optB88-vdW gives rhombohedral CoNi₅Al₉ intermetallic (#146) (remark: doubtful: it includes the strain energy of another functional's geometry) a ΔH_mix relative to Co₂Al₃ (P3̄m1) and Ni₂Al₃ (P3̄m1) of -5.912 meV/atom.